Computed values

[DFT-r2SCAN] V6SiSb (Pm-3), (111) surface, outermost layer 3 V, subsurface Sb and, on the other side, outermost layer Si, subsurface 3 V: average surface energy = 2.33 J/m², azimuthally averaged mean surface stress (tensile > 0) = 0.7 N/m
[r²SCAN+rVV10] Sr3Si2As4 (C2/c), (010) surface, ending in Sr over SrAs2, from the bulk band edges: EA = 2.7 eV
[r²SCAN+rVV10 with HSE06 band edges] 2H-molybdenum(IV) sulfide (P6_3/mmc), Pd_Mo: unpaired electron count at charge +1 = 1, unpaired electron count at charge -1 = 1, unpaired electron count at charge -2 = 0.00
[r²SCAN+rVV10] zinc-blende CdSe (F-43m): E_above_hull = 0.0 meV per atom, atomization energy per atom = 2.74 eV/atom, volumetric mass density = 5.60 g/cm³ [experiment: density 5.67 g/cm³ (zincblende); CdSe (P63mc): cohesive energy 2.51 eV per atom (heats of formation)]
[r²SCAN+rVV10] CuNb4C2S4 (P3m1): layer height h from lowest to highest nucleus = 14.65 Å, relaxation strain of the exfoliated layer = 0.0 %, interlayer spacing in the crystal = 17.66 Å, distance of closest approach between atoms of different layers = 3.57 Å
[DD-RSH-CAM] In4As3P (Pmm2), As vacancy, site 1c at 0.5 0 0.25 (remark: further charges may be stable): (3+/+) thermodynamic transition level above the valence band edge = 0.19 eV, (3+/+) thermodynamic transition level below the conduction band edge = 0.51 eV, (+/-) thermodynamic transition level above the valence band edge = 0.69 eV, (+/-) thermodynamic transition level below the conduction band edge = 0.01 eV
[DFT-r2SCAN] ordered Mn2Ga0.5Al0.5 (P-1), (010) surface, outermost layer half a layer of Al, subsurface Mn: outward relaxation of surface Al atoms relative to the slab center = -0.07 Å
[DFT-HSE06] baghdadite (Ca3ZrSi2O9), La_Ca, 4e (0.12, 0.17, 0.09): (+/0) thermodynamic transition level above the valence band edge = 5.55 eV, (+/0) thermodynamic transition level below the conduction band edge = 0.79 eV, (0/-) thermodynamic transition level above the valence band edge = 5.81 eV, (0/-) thermodynamic transition level below the conduction band edge = 0.53 eV, (-/2-) thermodynamic transition level above the valence band edge = 6.24 eV, (-/2-) thermodynamic transition level below the conduction band edge = 0.09 eV
[r²SCAN+rVV10] magnesium amidoborane monoammoniate (Mg(NH3)(H5BN)2) (P2_1/c), (100) surface, outermost layer half a layer of H, subsurface N: outward relaxation of surface H atoms relative to the slab center = 0.22 Å
[DFT-r2SCAN] hafnium molybdenum carbide Hf3MoC4 (R-3m), (0001) surface, outermost layer half a layer of Mo, subsurface C: direction-averaged surface stress (tensile positive) = -1.8 N/m
[r²SCAN with HSE06 band edges] CaIn2P2 (P63/mmc), C on P's site, in the growth that favours it most: formation energy with the Fermi level at midgap = 1.59 eV
[DFT-r2SCAN] beta-silicon nitride, V_N[0], Wyckoff site 6h, x = 0.33, y = 0.3, z = 0.25, nitrogen-rich growth: unrelaxed defect formation energy = 6.37 eV, change in total magnetic moment = 1 μ_B